bixbyite Y2O3, complex formed by an yttrium vacancy and yttrium-site iron, in the lowest-energy configuration along its migration path
functional: r²SCAN
remark: a rival form or path lies close; an unsure charge correction; not checked against measurements
relaxation volume at charge -3, Fermi level at the top of the valence band: 3.9 Å³
V_rel (q = -3, EF = CBM): -9.2 Å³

bixbyite In2O3, complex formed by interstitial fluorine and indium-site zinc, minimum-energy configuration at every charge state
functional: HSE
remark: the pair may not be bound; not checked against measurements
relaxation volume at charge -2, Fermi level at the top of the valence band: 4.5 Å³
V_rel (q = -2, EF = CBM): -7.3 Å³
lowest (most negative or least positive) strain derivative of the formation energy among defect orientations, (001) biaxial tension, charge state -2, Fermi level at the valence band maximum: -55 meV/%
max. slope of formation energy vs. (001) biaxial tensile strain across orientational variants of the defect, q = -2, EF = VBM: -43 meV/%
minimum ∂E_form/∂ε over orientations, uniaxial tension along [110] with lateral relaxation, charge state -2, Fermi level at Ev: -40 meV/%
max. dE_f/dε over orientations (uniaxial stress ∥ [110], tensile ε > 0, q = -2, EF = E_VBM): 11 meV/%

GaAs, interstitial sulfur, in the lowest-energy configuration along its migration path
functional: r²SCAN
remark: this method missed its lab check
V_rel (q = 0): 23.9 Å³

hexagonal Ti2AlC [P63/mmc], argon trapped by the carbon vacancy, Ar adjacent to 6 Ti
functional: r²SCAN
remark: rough, from a coarse k-mesh
V_rel: 5.6 Å³

MgO [Fm-3m], Sc on Mg's site next to a vacancy of Mg, in its lowest form at each charge
functional: HSE
remark: not checked against measurements
V_rel (q = 0): 4.9 Å³

alpha-Al2O3, complex formed by aluminum-site yttrium and oxygen-site carbon, minimum-energy configuration at every charge state
functional: r²SCAN
remark: not checked against measurements
V_rel (q = 0): 18.2 Å³

4H-SiC, complex formed by interstitial carbon and carbon-site sulfur, minimum-energy configuration at every charge state
functional: DD-r2SCAN
remark: not checked against measurements
relaxation volume at charge +1, Fermi level at the top of the valence band: 21.0 Å³
V_rel (q = +1, EF = CBM): 21.5 Å³
sensitivity of the defect formation energy to biaxial tensile strain in the (001) plane, charge state +1, electron chemical potential at the VBM: -757 meV/%
minimum ∂E_form/∂ε over orientations, uniaxial tension along [100] with lateral relaxation, charge state +1, Fermi level at Ev: -406 meV/%
max. dE_f/dε over orientations (uniaxial stress ∥ [100], tensile ε > 0, q = +1, EF = E_VBM): -140 meV/%

alpha-quartz SiO2 [P3221], Ga on Si's site next to P on Si's site, in its lowest form at each charge
functional: HSEsol
remark: not checked against measurements
relaxation volume at charge +1, Fermi level at the top of the valence band: -1.6 Å³
V_rel (q = +1, EF = CBM): 15.1 Å³

tetragonal Ta4N5 [I4/m], interstitial fluorine, most favorable position, F surrounded by 6 N and 3 Ta atoms
functional: r²SCAN
remark: rough, from a coarse k-mesh
V_rel: 6.1 Å³

Si, complex formed by interstitial oxygen and substitutional platinum, minimum-energy configuration at every charge state
functional: DD-r2SCAN
relaxation volume at charge +1, Fermi level at the top of the valence band: 10.7 Å³
V_rel (q = +1, EF = CBM): 8.0 Å³
lowest (most negative or least positive) strain derivative of the formation energy among defect orientations, (001) biaxial tension, charge state +1, Fermi level at the valence band maximum: -116 meV/%
max. slope of formation energy vs. (001) biaxial tensile strain across orientational variants of the defect, q = +1, EF = VBM: -19 meV/%
minimum ∂E_form/∂ε over orientations, uniaxial tension along [110] with lateral relaxation, charge state +1, Fermi level at Ev: -119 meV/%
max. dE_f/dε over orientations (uniaxial stress ∥ [110], tensile ε > 0, q = +1, EF = E_VBM): 45 meV/%

ordered Hf0.5Zr0.5O2 [Pc], complex formed by oxygen-site nitrogen and hafnium-site gallium, alloy with ordered site occupancies, energetically preferred defect structure taken separately for each charge
functional: r²SCAN
remark: not checked against measurements
relaxation volume at charge +2, Fermi level at the top of the valence band: 3.1 Å³
V_rel (q = +2, EF = CBM): 7.3 Å³
sensitivity of the defect formation energy to biaxial tensile strain in the (001) plane, charge state +2, electron chemical potential at the VBM: -24 meV/%
strain derivative of the defect formation energy under uniaxial tension along [100], charge state +2, Fermi level at the VBM: -62 meV/%

Ge, substitutional tellurium, minimum-energy configuration at every charge state
functional: r²SCAN
relaxation volume at charge +2, Fermi level at the top of the valence band: 19.2 Å³
V_rel (q = +2, EF = CBM): 34.1 Å³
sensitivity of the defect formation energy to biaxial tensile strain in the (001) plane, charge state +2, electron chemical potential at the VBM: -112 meV/%
strain derivative of the defect formation energy under uniaxial tension along [110], charge state +2, Fermi level at the VBM: -55 meV/%

m-ZrO2, complex formed by zirconium-site silicon and zirconium-site gallium, minimum-energy configuration at every charge state
functional: r²SCAN
remark: not checked against measurements
relaxation volume at charge -1, Fermi level at the top of the valence band: -0.6 Å³
V_rel (q = -1, EF = CBM): -0.8 Å³
sensitivity of the defect formation energy to biaxial tensile strain in the (001) plane, charge state -1, electron chemical potential at the VBM: 257 meV/%
strain derivative of the defect formation energy under uniaxial tension along [100], charge state -1, Fermi level at the VBM: 37 meV/%

Ni, zinc-vacancy complex, in the lowest-energy configuration along its migration path
functional: RPBE
remark: this method missed its lab check
V_rel: -1.5 Å³

monoclinic HfO2, complex formed by an oxygen vacancy and hafnium-site barium, minimum-energy configuration at every charge state
functional: HSE
remark: not checked against measurements
relaxation volume at charge -1, Fermi level at the top of the valence band: 11.0 Å³
V_rel (q = -1, EF = CBM): 10.9 Å³

diamond (C), complex formed by interstitial carbon and substitutional sulfur, minimum-energy configuration at every charge state
functional: DD-r2SCAN
relaxation volume at charge +1, Fermi level at the top of the valence band: 16.7 Å³
V_rel (q = +1, EF = CBM): 17.5 Å³
lowest (most negative or least positive) strain derivative of the formation energy among defect orientations, (001) biaxial tension, charge state +1, Fermi level at the valence band maximum: -1118 meV/%
max. slope of formation energy vs. (001) biaxial tensile strain across orientational variants of the defect, q = +1, EF = VBM: -566 meV/%
minimum ∂E_form/∂ε over orientations, uniaxial tension along [110] with lateral relaxation, charge state +1, Fermi level at Ev: -583 meV/%
max. dE_f/dε over orientations (uniaxial stress ∥ [110], tensile ε > 0, q = +1, EF = E_VBM): -229 meV/%